Computed values

* 2H-AlN, substitutional silicon on the aluminum site complexed with substitutional lithium on the aluminum site, charge 0, C1 symmetry, local vibrational mode: the 2nd highest of 2, mainly a stretch of N-Li, in a phonon gap: DFT-r2SCAN (remark: its lab check passed, but had no case like this) isotope shift of the harmonic wavenumber (¹⁵N in place of ¹⁴N at an N 1.95 Å from the defect's Li) -4.8 cm-1
* wurtzite GaN [P63mc], Mn on Ga's site next to S on N's site, charge 0, Cs symmetry, local vibrational mode: the 2nd highest of 3, in a phonon gap: DFT-r2SCAN (remark: its lab check passed, but had no case like this) isotope shift of the harmonic wavenumber (³⁴S in place of ³²S at the defect's S) -9.2 cm-1
* hexagonal La2O3 [#164], hydrogen in an interstitial position complexed with substitutional silicon on the lanthanum site, charge 0, Cs symmetry, local vibrational mode: the 3rd highest of 7, shared by the defect's H and Si: DFT-r2SCAN (remark: its lab check passed, but had no case like this) isotope shift of the harmonic wavenumber (D in place of the defect's H) -5.1 cm-1, harmonic H/D wavenumber ratio (D in place of the defect's H) 1.006, isotope shift of the harmonic wavenumber (³⁰Si in place of ²⁸Si at the defect's Si) -10.6 cm-1, isotope shift of the harmonic wavenumber (¹⁸O in place of ¹⁶O at an O 1.65 Å from the defect's Si) -14.6 cm-1
* zinc-blende InP [#216], substitutional nitrogen on the phosphorus site complexed with substitutional beryllium on the indium site, charge +2, Cs symmetry, local vibrational mode: the 9th highest of 9 found about its light atoms, in a phonon gap: DFT-r2SCAN (remark: its lab check passed, but had no case like this) isotope shift of the harmonic wavenumber (¹⁵N in place of ¹⁴N at the defect's N) -3.1 cm-1
* tetragonal SrTiO3, hydrogen in an interstitial position complexed with a strontium monovacancy, charge -1, Cs symmetry, local vibrational mode: the 2nd highest of 2, a bend or wag of H across its bond to O: DFT-r2SCAN (remark: the perfect host has unstable modes in r2SCAN) isotope shift of the harmonic wavenumber (¹⁸O in place of ¹⁶O at an O 0.97 Å from the defect's H) -3.7 cm-1
* ferroelectric orthorhombic HfO2, substitutional scandium on the hafnium site complexed with substitutional carbon on the oxygen site, charge +3, at a 3-fold site of O, C1 symmetry, local vibrational mode: the 2nd highest of 3, an asymmetric O-C-O stretch: DFT-r2SCAN (remark: its lab check passed, but had no case like this) isotope shift of the harmonic wavenumber (¹³C in place of ¹²C at the defect's C) -29.6 cm-1, isotope shift of the harmonic wavenumber (¹⁸O in place of ¹⁶O at an O 1.33 Å from the defect's C) -16.2 cm-1
* zinc-blende ZnSe [F-43m], Li on Zn's site next to Li on Zn's site, charge 0, Cs symmetry, local vibrational mode: the highest of 4: DFT-r2SCAN isotope shift of the harmonic wavenumber (⁶Li in place of ⁷Li at both of the defect's Li) 38.2 cm-1
* B4 ZnO, zinc monovacancy complexed with substitutional nitrogen on the oxygen site, charge -2, Cs symmetry, local vibrational mode: the 2nd highest of 3, mainly a stretch of Zn-N: DFT-r2SCAN (remark: its lab check passed, but had no case like this) isotope shift of the harmonic wavenumber (¹⁵N in place of ¹⁴N at the defect's N) -18.4 cm-1
* zinc-blende ZnS [F-43m], N on S's site, charge -1, Td symmetry, local vibrational mode: the highest of 2, 3-fold degenerate: DFT-r2SCAN isotope shift of the harmonic wavenumber (¹⁵N in place of ¹⁴N at the defect's N) -17.5 cm-1
* alpha-quartz GeO2 [P3121], vacancy of Ge next to interstitial H, charge -1, C1 symmetry, local vibrational mode: the 4th highest of 5, in a phonon gap: DFT-r2SCAN (remark: its lab check passed, but had no case like this) isotope shift of the harmonic wavenumber (¹⁸O in place of ¹⁶O at the defect's O) -21.0 cm-1, isotope shift of the harmonic wavenumber (¹⁸O in place of ¹⁶O at an O 1.47 Å from the defect's O) -6.5 cm-1
* zinc-blende GaAs [#216], substitutional sulfur on the arsenic site complexed with arsenic on the gallium site, charge +1, C3v symmetry, local vibrational mode: the only one, 2-fold degenerate: DFT-r2SCAN isotope shift of the harmonic wavenumber (³⁴S in place of ³²S at the defect's S) -7.3 cm-1
* Cu2O [Pn-3m], vacancy of O next to interstitial H, charge -1, C2v symmetry, local vibrational mode: the 2nd highest of 2: DFT-r2SCAN isotope shift of the harmonic wavenumber (D in place of the defect's H) -280.8 cm-1, harmonic H/D wavenumber ratio (D in place of the defect's H) 1.393
* monoclinic ZrO2 [P21/c], C on O's site next to Ge on Zr's site, charge +4, at a 3-fold site of O, C1 symmetry, local vibrational mode: the 2nd highest of 3, mainly a stretch of O-C: DFT-r2SCAN (remark: its lab check passed, but had no case like this) isotope shift of the harmonic wavenumber (¹³C in place of ¹²C at the defect's C) -35.4 cm-1, isotope shift of the harmonic wavenumber (¹⁸O in place of ¹⁶O at an O 1.28 Å from the defect's C) -26.2 cm-1
* 3C-SiC, nitrogen in an interstitial position, 3C polytype, charge -1, C1 symmetry, local vibrational mode: the highest of 2: DFT-r2SCAN isotope shift of the harmonic wavenumber (¹⁵N in place of ¹⁴N at the defect's N) -30.3 cm-1, isotope shift of the harmonic wavenumber (¹³C in place of ¹²C at a C 1.43 Å from the defect's N) -13.2 cm-1
* tetragonal SnO, hydrogen in an interstitial position complexed with substitutional fluorine on the oxygen site, charge +2, C1 symmetry, local vibrational mode: the 3rd highest of 3, a bend or wag of H across its bond to O: DFT-r2SCAN isotope shift of the harmonic wavenumber (D in place of the defect's H) -214.8 cm-1, harmonic H/D wavenumber ratio (D in place of the defect's H) 1.365, isotope shift of the harmonic wavenumber (¹⁸O in place of ¹⁶O at an O 0.98 Å from the defect's H) -1.6 cm-1
* zinc-blende GaSb [F-43m], Zn on Ga's site next to interstitial H, charge 0, C3v symmetry, local vibrational mode: the highest of 2, mainly a stretch of Sb-H: DFT-r2SCAN (remark: rough, as the stretch pulls hard on its neighbours) isotope shift of the harmonic wavenumber (D in place of the defect's H) -555.7 cm-1, harmonic H/D wavenumber ratio (D in place of the defect's H) 1.410
* hafnon (HfSiO4), silicon on the hafnium site complexed with substitutional nitrogen on the oxygen site, charge 0, Cs symmetry, local vibrational mode: the highest of 3, mainly a stretch of Si-N, in a phonon gap: DFT-r2SCAN (remark: its lab check passed, but had no case like this; may depend on the cell's size and k-points) isotope shift of the harmonic wavenumber (¹⁵N in place of ¹⁴N at the defect's N) -16.2 cm-1, isotope shift of the harmonic wavenumber (³⁰Si in place of ²⁸Si at a Si 1.77 Å from the defect's N) -4.1 cm-1
* zinc-blende GaP [F-43m], O on P's site next to a vacancy of Ga, charge 0, C3v symmetry, local vibrational mode: the 2nd highest of 2, in a phonon gap: DFT-r2SCAN (remark: its lab check passed, but had no case like this) isotope shift of the harmonic wavenumber (¹⁸O in place of ¹⁶O at the defect's O) -10.6 cm-1
* bixbyite Y2O3, substitutional nitrogen on the oxygen site complexed with substitutional aluminum on the yttrium site, charge +2, C1 symmetry, local vibrational mode: the 2nd highest of 5, shared by the defect's Al and N: DFT-r2SCAN (remark: its lab check passed, but had no case like this) isotope shift of the harmonic wavenumber (¹⁵N in place of ¹⁴N at the defect's N) -4.3 cm-1, isotope shift of the harmonic wavenumber (¹⁸O in place of ¹⁶O at an O 1.78 Å from the defect's Al) -9.6 cm-1
* HfZrO4 [#7], substitutional silicon on the hafnium site complexed with substitutional nitrogen on the oxygen site, polar orthorhombic phase, Hf and Zr in alternate (001) planes, charge +2, at a 4-fold site of O, C1 symmetry, local vibrational mode: the 4th highest of 4: DFT-r2SCAN (remark: its lab check passed, but had no case like this) isotope shift of the harmonic wavenumber (¹⁵N in place of ¹⁴N at the defect's N) -0.7 cm-1, isotope shift of the harmonic wavenumber (³⁰Si in place of ²⁸Si at the defect's Si) -4.0 cm-1
* diamond-cubic Ge, lithium in an interstitial position complexed with silicon at a substitutional site, at the measured lattice, charge +1, C2v symmetry, local vibrational mode: the highest of 6, shared by the defect's Si and Li: DFT-r2SCAN isotope shift of the harmonic wavenumber (⁶Li in place of ⁷Li at the defect's Li) 16.3 cm-1, isotope shift of the harmonic wavenumber (³⁰Si in place of ²⁸Si at the defect's Si) -5.0 cm-1
* alpha-Al2O3, substitutional silicon on the aluminum site complexed with substitutional germanium on the aluminum site, charge -2, C3 symmetry, local vibrational mode: the highest of 2, 2-fold degenerate: DFT-r2SCAN (remark: its lab check passed, but had no case like this) isotope shift of the harmonic wavenumber (³⁰Si in place of ²⁸Si at the defect's Si) -11.9 cm-1
* 2H-WSe2 [#194], substitutional tantalum on the tungsten site complexed with substitutional oxygen on the selenium site, 2H polytype, at the measured lattice, charge -1, Cs symmetry, local vibrational mode: the 2nd highest of 4: DFT-r2SCAN isotope shift of the harmonic wavenumber (¹⁸O in place of ¹⁶O at the defect's O) -26.7 cm-1
* Si-I, cobalt in an interstitial position complexed with boron at a substitutional site, charge 0, C3v symmetry, local vibrational mode: the highest of 2, mainly a stretch of Si-B: DFT-r2SCAN isotope shift of the harmonic wavenumber (¹⁰B in place of ¹¹B at the defect's B) 27.6 cm-1, isotope shift of the harmonic wavenumber (³⁰Si in place of ²⁸Si at a Si 2.09 Å from the defect's B) -2.0 cm-1
* bixbyite In2O3 [#206], oxygen interstitial complexed with an oxygen interstitial, charge -2, C1 symmetry, local vibrational mode: the 2nd highest of 5: DFT-r2SCAN (remark: its lab check passed, but had no case like this) isotope shift of the harmonic wavenumber (¹⁸O in place of ¹⁶O at both of the defect's O) -4.9 cm-1
* rhombohedral LaAlO3 [#167], substitutional nitrogen on the oxygen site complexed with substitutional nitrogen on the oxygen site, charge +3, C1 symmetry, local vibrational mode: the only one, mainly a stretch of N-N: DFT-r2SCAN (remark: its lab check passed, but had no case like this) isotope shift of the harmonic wavenumber (¹⁵N in place of ¹⁴N at both of the defect's N) -62.8 cm-1
* fluorite CaF2, hydrogen in an interstitial position complexed with a calcium monovacancy, charge -1, C2v symmetry, local vibrational mode: the 3rd highest of 4, a bend or wag of H across its bonds to F and F: DFT-r2SCAN isotope shift of the harmonic wavenumber (D in place of the defect's H) -335.3 cm-1, harmonic H/D wavenumber ratio (D in place of the defect's H) 1.389
* ZnTe [F-43m], Al on Zn's site next to N on Te's site, charge 0, C3v symmetry, local vibrational mode: the highest of 4 found about its light atoms, shared by the defect's Al and N: DFT-r2SCAN (remark: further local modes may be missing) isotope shift of the harmonic wavenumber (¹⁵N in place of ¹⁴N at the defect's N) -16.3 cm-1
* sinoite (Si2N2O), substitutional phosphorus on the silicon site complexed with substitutional phosphorus on the silicon site, charge -2, C1 symmetry, local vibrational mode: the highest of 2, mainly a stretch of N-P: DFT-r2SCAN (remark: its lab check passed, but had no case like this) isotope shift of the harmonic wavenumber (¹⁵N in place of ¹⁴N at an N 1.53 Å from the defect's P) -32.6 cm-1
* zinc-blende SiGe [F-43m], B on Ge's site next to P on Si's site, an ordered alloy, charge 0, C3v symmetry, local vibrational mode: the 4th highest of 5, 2-fold degenerate, in a phonon gap: DFT-r2SCAN (remark: its lab check passed, but had no case like this) isotope shift of the harmonic wavenumber (¹⁰B in place of ¹¹B at the defect's B) 1.5 cm-1
* B3 AlAs, hydrogen in an interstitial position complexed with an arsenic monovacancy, charge -1, Cs symmetry, local vibrational mode: the 4th highest of 5, mostly of atoms other than the defect's H, in a phonon gap: DFT-r2SCAN (remark: its lab check passed, but had no case like this) isotope shift of the harmonic wavenumber (D in place of the defect's H) -6.2 cm-1, harmonic H/D wavenumber ratio (D in place of the defect's H) 1.022
* CuAu-I ordered InGaAs2 [#115], arsenic monovacancy complexed with substitutional silicon on the gallium site, In and Ga in alternate (001) planes (the real alloy is mostly random), charge 0, Cs symmetry, local vibrational mode: the highest of 3: DFT-r2SCAN isotope shift of the harmonic wavenumber (³⁰Si in place of ²⁸Si at the defect's Si) -7.1 cm-1